Relaxed structures from a DFT study of B on C's site at the Si core of the Lomer edge dislocation in SiC (F-43m)

They can include metastable forms and reference structures, such as a clean host or a free molecule. Learned potentials proposed many of the starting structures, and made any amorphous part.

The defect in the dipole's cell (BC279Si280, charge -1), relaxed in r2SCAN:
560
Lattice="15.3561 -15.482 -1.5404 15.3562 15.482 1.5401 0 0 12.3218" pbc="T T T"
Si 15.315 -13.822 0
C 13.917 -12.655 0
C 16.969 -12.726 0
Si 15.748 -9.398 0
Si 18.827 -9.443 0
Si 12.739 -9.321 0
Si 9.728 -9.2 0
C 20.432 -8.352 0
C 14.28 -8.267 0
C 17.315 -8.305 0
C 8.187 -8.19 0
C 11.277 -8.212 0
Si 6.63 -5.174 0
Si 9.744 -5.174 0
Si 12.743 -5.071 0
Si 15.736 -4.989 0
Si 18.822 -4.948 0
Si 21.966 -4.879 0
Si 25.121 -4.879 0
B 8.187 -4.179 0
C 5.149 -4.058 0
C 11.226 -4.058 0
C 14.178 -3.909 0
C 17.22 -3.861 0
C 20.341 -3.791 0
C 26.746 -3.791 0
C 23.544 -3.692 0
Si 7.039 -1.054 0
Si 9.336 -1.055 0
Si 4.181 -0.681 0
Si 12.194 -0.681 0
Si 1.127 -0.585 0
Si 15.247 -0.585 0
Si 18.354 -0.516 0
Si 28.733 -0.516 0
Si 21.55 -0.364 0
Si 25.537 -0.364 0
C 15.067 -14.908 1.54
Si 14.074 -11.567 1.54
Si 17.123 -11.633 1.54
C 18.759 -10.56 1.54
C 15.665 -10.491 1.54
C 12.68 -10.378 1.541
Si 8.187 -7.17 1.539
Si 11.278 -7.195 1.546
Si 14.288 -7.197 1.541
Si 17.325 -7.193 1.54
Si 20.435 -7.204 1.54
Si 23.544 -7.208 1.54
C 12.784 -6.122 1.541
C 15.791 -6.084 1.54
C 18.868 -6.075 1.54
C 21.989 -6.035 1.54
Si 5.259 -3.016 1.536
Si 11.116 -3.016 1.536
Si 14.039 -2.823 1.538
Si 17.095 -2.759 1.54
Si 20.256 -2.666 1.54
Si 26.832 -2.666 1.54
Si 23.544 -2.536 1.54
C 3.927 -1.759 1.541
C 12.448 -1.759 1.541
C 15.465 -1.672 1.541
C 18.559 -1.612 1.54
C 28.528 -1.612 1.54
C 21.772 -1.48 1.54
C 25.316 -1.48 1.54
Si 6.232 1.432 1.54
Si 10.143 1.432 1.54
Si 3.048 1.596 1.54
Si 13.327 1.596 1.54
Si 16.416 1.659 1.54
Si 19.439 1.758 1.54
Si 27.649 1.758 1.54
Si 22.255 2.087 1.54
Si 24.832 2.087 1.54
C 8.187 2.412 1.541
C 4.778 2.657 1.54
C 11.597 2.657 1.54
C 14.762 2.756 1.54
C 17.814 2.827 1.54
C 20.7 3.047 1.54
C 26.387 3.047 1.54
C 23.544 3.323 1.54
Si 6.622 5.945 1.54
Si 9.753 5.945 1.54
Si 12.904 6.039 1.54
Si 15.983 6.084 1.54
Si 18.992 6.16 1.54
Si 22.003 6.282 1.54
C 8.187 7.111 1.54
C 11.299 7.13 1.54
C 14.416 7.177 1.54
C 17.451 7.215 1.54
C 20.454 7.27 1.54
Si 18.988 10.411 1.54
Si 12.909 10.534 1.54
Si 15.995 10.493 1.54
C 14.511 11.621 1.54
C 17.553 11.573 1.54
C 6.619 -6.199 1.556
C 9.755 -6.199 1.555
Si 8.187 -3.166 1.559
C 6.763 -2.024 1.564
C 9.612 -2.024 1.563
Si 15.314 -13.822 3.08
C 13.917 -12.655 3.081
C 16.968 -12.726 3.081
Si 15.748 -9.398 3.081
Si 18.827 -9.442 3.08
Si 12.741 -9.325 3.083
Si 9.729 -9.204 3.081
C 20.432 -8.352 3.08
C 14.279 -8.267 3.081
C 17.314 -8.304 3.08
C 8.187 -8.196 3.08
C 11.28 -8.219 3.087
Si 6.654 -5.164 3.077
Si 9.721 -5.164 3.077
Si 12.73 -5.072 3.079
Si 15.729 -4.989 3.08
Si 18.819 -4.948 3.08
Si 21.966 -4.879 3.08
Si 25.122 -4.879 3.08
C 8.187 -4.175 3.108
C 5.179 -4.058 3.081
C 11.195 -4.058 3.08
C 14.164 -3.907 3.08
C 17.215 -3.861 3.08
C 20.339 -3.791 3.08
C 26.748 -3.791 3.08
C 23.544 -3.692 3.08
Si 7.036 -1.026 3.088
Si 9.339 -1.026 3.087
Si 4.179 -0.678 3.079
Si 12.195 -0.678 3.079
Si 1.127 -0.584 3.08
Si 15.248 -0.585 3.08
Si 18.354 -0.516 3.08
Si 28.733 -0.516 3.08
Si 21.55 -0.364 3.08
Si 25.537 -0.364 3.08
C 5.892 0.39 3.088
C 10.483 0.39 3.088
C 2.798 0.515 3.081
C 13.577 0.515 3.081
C 16.664 0.574 3.081
C 19.761 0.671 3.08
C 27.326 0.671 3.08
C 22.725 1.068 3.08
C 24.362 1.068 3.08
Si 8.187 3.576 3.08
Si 4.906 3.761 3.08
Si 11.469 3.761 3.08
Si 14.608 3.849 3.08
Si 17.657 3.915 3.081
Si 20.609 4.102 3.08
Si 26.478 4.102 3.08
Si 23.544 4.291 3.08
C 6.596 4.785 3.08
C 9.779 4.785 3.08
C 12.971 4.922 3.08
C 16.065 4.991 3.081
C 19.051 5.104 3.081
C 22.012 5.27 3.08
C 25.075 5.27 3.08
Si 11.296 8.278 3.08
Si 14.406 8.289 3.081
Si 17.443 8.285 3.081
Si 20.453 8.287 3.087
C 9.742 9.447 3.08
C 12.863 9.407 3.081
C 15.94 9.398 3.081
C 18.947 9.36 3.081
Si 14.636 12.723 3.08
Si 17.692 12.659 3.079
C 16.266 13.81 3.081
C 15.068 -14.909 4.621
Si 14.075 -11.568 4.622
Si 17.123 -11.633 4.621
C 18.758 -10.557 4.621
C 15.665 -10.491 4.621
C 12.681 -10.381 4.623
Si 8.187 -7.183 4.62
Si 11.271 -7.189 4.621
Si 14.285 -7.196 4.621
Si 17.323 -7.192 4.621
Si 20.434 -7.203 4.621
Si 23.544 -7.207 4.621
C 6.638 -6.18 4.623
C 9.736 -6.18 4.623
C 12.778 -6.119 4.621
C 15.787 -6.083 4.621
C 18.867 -6.075 4.621
C 21.988 -6.035 4.621
Si 8.187 -3.173 4.627
Si 5.255 -3.016 4.619
Si 11.119 -3.016 4.619
Si 14.037 -2.823 4.62
Si 17.094 -2.759 4.62
Si 20.255 -2.666 4.621
Si 26.832 -2.666 4.621
Si 23.544 -2.537 4.621
C 6.771 -2.041 4.625
C 9.603 -2.041 4.625
C 3.93 -1.758 4.621
C 12.444 -1.758 4.621
C 15.463 -1.672 4.621
C 18.558 -1.613 4.621
C 28.529 -1.613 4.62
C 21.771 -1.481 4.621
C 25.316 -1.481 4.621
Si 6.229 1.441 4.623
Si 10.146 1.44 4.623
Si 3.047 1.597 4.621
Si 13.327 1.597 4.621
Si 16.417 1.659 4.621
Si 19.439 1.757 4.621
Si 27.649 1.758 4.62
Si 22.255 2.087 4.62
Si 24.832 2.087 4.62
C 8.187 2.415 4.622
C 4.776 2.662 4.623
C 11.599 2.661 4.623
C 14.763 2.756 4.621
C 17.814 2.826 4.621
C 20.7 3.047 4.62
C 26.387 3.047 4.62
C 23.544 3.322 4.62
Si 6.621 5.946 4.62
Si 9.753 5.946 4.621
Si 12.904 6.04 4.62
Si 15.983 6.084 4.621
Si 18.99 6.157 4.624
Si 22.002 6.277 4.621
C 8.187 7.112 4.621
C 11.299 7.13 4.621
C 14.417 7.177 4.621
C 17.452 7.215 4.622
C 20.451 7.263 4.627
Si 19.001 10.41 4.619
Si 12.912 10.534 4.621
Si 16.002 10.493 4.62
C 14.516 11.621 4.621
C 17.567 11.575 4.62
Si 15.315 -13.823 6.161
C 13.918 -12.657 6.161
C 16.968 -12.726 6.161
Si 15.746 -9.398 6.161
Si 18.826 -9.442 6.161
Si 12.738 -9.322 6.161
Si 9.729 -9.207 6.161
C 20.431 -8.352 6.161
C 14.277 -8.266 6.161
C 17.313 -8.304 6.161
C 8.187 -8.198 6.161
C 11.273 -8.212 6.161
Si 6.651 -5.163 6.161
Si 9.723 -5.163 6.161
Si 12.73 -5.072 6.161
Si 15.728 -4.989 6.161
Si 18.819 -4.948 6.161
Si 21.965 -4.879 6.161
Si 25.122 -4.879 6.161
C 8.187 -4.175 6.161
C 5.179 -4.058 6.161
C 11.195 -4.058 6.161
C 14.163 -3.907 6.161
C 17.214 -3.861 6.161
C 20.339 -3.791 6.161
C 26.749 -3.791 6.161
C 23.544 -3.692 6.161
Si 7.037 -1.034 6.161
Si 9.337 -1.034 6.161
Si 4.179 -0.678 6.161
Si 12.195 -0.678 6.161
Si 1.127 -0.585 6.161
Si 15.247 -0.585 6.161
Si 18.353 -0.516 6.161
Si 28.734 -0.516 6.161
Si 21.55 -0.364 6.161
Si 25.537 -0.364 6.161
C 5.894 0.383 6.161
C 10.48 0.383 6.161
C 2.798 0.514 6.161
C 13.576 0.514 6.161
C 16.663 0.573 6.161
C 19.761 0.671 6.161
C 27.327 0.671 6.161
C 22.725 1.068 6.16
C 24.362 1.068 6.16
Si 8.187 3.579 6.161
Si 4.904 3.765 6.161
Si 11.471 3.765 6.161
Si 14.608 3.849 6.161
Si 17.656 3.914 6.162
Si 20.609 4.099 6.161
Si 26.478 4.099 6.161
Si 23.544 4.289 6.161
C 6.595 4.787 6.161
C 9.78 4.786 6.161
C 12.973 4.924 6.161
C 16.066 4.991 6.161
C 19.05 5.101 6.163
C 22.012 5.267 6.161
C 25.075 5.267 6.161
Si 11.297 8.279 6.161
Si 14.408 8.289 6.161
Si 17.446 8.286 6.161
Si 20.459 8.293 6.161
C 9.743 9.447 6.161
C 12.864 9.407 6.161
C 15.944 9.399 6.161
C 18.953 9.363 6.161
Si 14.637 12.723 6.161
Si 17.694 12.659 6.16
C 16.268 13.81 6.161
C 15.067 -14.909 7.701
Si 14.075 -11.568 7.7
Si 17.123 -11.633 7.701
C 18.759 -10.56 7.701
C 15.665 -10.492 7.701
C 12.681 -10.381 7.699
Si 8.187 -7.183 7.702
Si 11.271 -7.189 7.701
Si 14.285 -7.196 7.701
Si 17.323 -7.192 7.701
Si 20.434 -7.203 7.701
Si 23.544 -7.207 7.701
C 6.638 -6.18 7.699
C 9.736 -6.18 7.699
C 12.778 -6.119 7.701
C 15.787 -6.083 7.701
C 18.867 -6.074 7.701
C 21.988 -6.035 7.701
Si 8.187 -3.173 7.695
Si 5.255 -3.016 7.703
Si 11.119 -3.016 7.703
Si 14.037 -2.823 7.702
Si 17.094 -2.759 7.701
Si 20.255 -2.666 7.701
Si 26.832 -2.666 7.701
Si 23.544 -2.537 7.701
C 6.771 -2.041 7.697
C 9.603 -2.041 7.697
C 3.93 -1.758 7.701
C 12.444 -1.758 7.701
C 15.463 -1.672 7.701
C 18.558 -1.613 7.701
C 28.529 -1.613 7.701
C 21.771 -1.48 7.701
C 25.316 -1.48 7.701
Si 6.229 1.441 7.699
Si 10.145 1.44 7.699
Si 3.048 1.597 7.701
Si 13.327 1.596 7.701
Si 16.416 1.658 7.701
Si 19.438 1.757 7.701
Si 27.649 1.757 7.701
Si 22.255 2.086 7.701
Si 24.832 2.086 7.701
C 8.187 2.415 7.7
C 4.776 2.662 7.699
C 11.599 2.661 7.699
C 14.763 2.756 7.701
C 17.814 2.825 7.701
C 20.7 3.045 7.701
C 26.387 3.045 7.701
C 23.544 3.321 7.701
Si 6.621 5.946 7.701
Si 9.754 5.946 7.702
Si 12.905 6.04 7.702
Si 15.985 6.084 7.701
Si 18.993 6.16 7.701
Si 22.002 6.275 7.701
C 8.187 7.112 7.701
C 11.3 7.13 7.701
C 14.418 7.178 7.702
C 17.454 7.216 7.701
C 20.458 7.27 7.701
Si 19 10.41 7.701
Si 12.912 10.534 7.701
Si 16.003 10.493 7.701
C 14.517 11.621 7.701
C 17.568 11.575 7.701
Si 15.315 -13.823 9.241
C 13.917 -12.656 9.241
C 16.969 -12.726 9.241
Si 15.748 -9.398 9.241
Si 18.827 -9.443 9.241
Si 12.741 -9.325 9.238
Si 9.729 -9.205 9.241
C 20.432 -8.352 9.241
C 14.28 -8.267 9.24
C 17.315 -8.305 9.241
C 8.187 -8.196 9.242
C 11.28 -8.219 9.235
Si 6.654 -5.164 9.245
Si 9.721 -5.164 9.245
Si 12.73 -5.072 9.243
Si 15.729 -4.989 9.242
Si 18.819 -4.948 9.241
Si 21.966 -4.879 9.241
Si 25.122 -4.879 9.241
C 8.187 -4.175 9.214
C 5.179 -4.058 9.242
C 11.195 -4.058 9.241
C 14.164 -3.907 9.242
C 17.215 -3.861 9.241
C 20.339 -3.791 9.241
C 26.748 -3.791 9.241
C 23.544 -3.692 9.241
Si 7.036 -1.026 9.235
Si 9.339 -1.026 9.234
Si 4.18 -0.678 9.243
Si 12.195 -0.678 9.243
Si 1.127 -0.585 9.242
Si 15.248 -0.585 9.242
Si 18.354 -0.516 9.242
Si 28.733 -0.516 9.241
Si 21.55 -0.364 9.241
Si 25.537 -0.364 9.241
C 5.892 0.39 9.234
C 10.483 0.39 9.234
C 2.798 0.514 9.241
C 13.577 0.514 9.241
C 16.664 0.573 9.241
C 19.761 0.671 9.242
C 27.326 0.671 9.241
C 22.725 1.068 9.242
C 24.362 1.068 9.242
Si 8.187 3.576 9.242
Si 4.906 3.761 9.242
Si 11.469 3.761 9.242
Si 14.608 3.848 9.241
Si 17.656 3.914 9.24
Si 20.609 4.099 9.241
Si 26.478 4.099 9.241
Si 23.544 4.289 9.241
C 6.595 4.785 9.242
C 9.779 4.785 9.241
C 12.971 4.922 9.242
C 16.066 4.99 9.241
C 19.05 5.101 9.239
C 22.012 5.267 9.241
C 25.075 5.267 9.241
Si 11.297 8.279 9.242
Si 14.408 8.289 9.242
Si 17.446 8.286 9.242
Si 20.459 8.293 9.241
C 9.743 9.447 9.241
C 12.864 9.407 9.242
C 15.944 9.399 9.242
C 18.953 9.363 9.241
Si 14.637 12.723 9.242
Si 17.694 12.659 9.242
C 16.268 13.81 9.241
C 15.067 -14.908 10.782
Si 14.074 -11.567 10.781
Si 17.123 -11.633 10.781
C 18.76 -10.56 10.781
C 15.666 -10.491 10.781
C 12.68 -10.378 10.781
Si 8.187 -7.17 10.783
Si 11.278 -7.195 10.775
Si 14.288 -7.197 10.781
Si 17.325 -7.193 10.781
Si 20.435 -7.204 10.781
Si 23.544 -7.208 10.781
C 6.619 -6.199 10.766
C 9.755 -6.199 10.766
C 12.784 -6.122 10.781
C 15.791 -6.084 10.781
C 18.868 -6.075 10.781
C 21.989 -6.035 10.781
Si 8.187 -3.166 10.763
Si 5.259 -3.016 10.786
Si 11.116 -3.016 10.785
Si 14.038 -2.823 10.783
Si 17.095 -2.759 10.782
Si 20.256 -2.666 10.782
Si 26.832 -2.666 10.782
Si 23.544 -2.536 10.782
C 6.763 -2.024 10.759
C 9.612 -2.024 10.758
C 3.927 -1.759 10.782
C 12.447 -1.759 10.781
C 15.465 -1.672 10.781
C 18.559 -1.612 10.782
C 28.528 -1.612 10.782
C 21.772 -1.48 10.782
C 25.316 -1.481 10.782
Si 6.232 1.432 10.782
Si 10.143 1.432 10.782
Si 3.048 1.595 10.782
Si 13.327 1.596 10.782
Si 16.416 1.659 10.782
Si 19.439 1.757 10.782
Si 27.649 1.758 10.782
Si 22.255 2.087 10.782
Si 24.832 2.086 10.782
C 8.187 2.412 10.781
C 4.778 2.657 10.782
C 11.597 2.657 10.782
C 14.762 2.756 10.782
C 17.814 2.826 10.781
C 20.7 3.047 10.782
C 26.387 3.047 10.782
C 23.544 3.322 10.782
Si 6.621 5.945 10.782
Si 9.753 5.945 10.782
Si 12.904 6.039 10.782
Si 15.983 6.083 10.781
Si 18.99 6.157 10.779
Si 22.002 6.277 10.781
C 8.187 7.111 10.782
C 11.299 7.13 10.782
C 14.416 7.177 10.781
C 17.451 7.214 10.781
C 20.451 7.263 10.775
Si 19.001 10.41 10.784
Si 12.912 10.534 10.782
Si 16.002 10.493 10.782
C 14.516 11.621 10.782
C 17.567 11.575 10.782
C 5.9 0.376 12.322
C 10.474 0.376 12.322
C 2.799 0.514 12.322
C 13.575 0.514 12.322
C 16.663 0.574 12.322
C 19.761 0.671 12.322
C 27.326 0.671 12.322
C 22.725 1.068 12.322
C 24.362 1.068 12.322
Si 8.187 3.575 12.322
Si 4.906 3.76 12.322
Si 11.468 3.76 12.322
Si 14.608 3.848 12.322
Si 17.657 3.915 12.322
Si 20.609 4.102 12.322
Si 26.478 4.102 12.322
Si 23.544 4.291 12.322
C 6.596 4.784 12.322
C 9.779 4.784 12.322
C 12.971 4.922 12.322
C 16.065 4.99 12.322
C 19.051 5.104 12.321
C 22.012 5.27 12.322
C 25.075 5.27 12.322
Si 11.296 8.278 12.322
Si 14.406 8.289 12.322
Si 17.443 8.285 12.321
Si 20.453 8.287 12.316
C 9.742 9.447 12.322
C 12.863 9.407 12.322
C 15.94 9.398 12.322
C 18.947 9.36 12.321
Si 14.636 12.723 12.322
Si 17.692 12.659 12.324
C 16.266 13.81 12.322
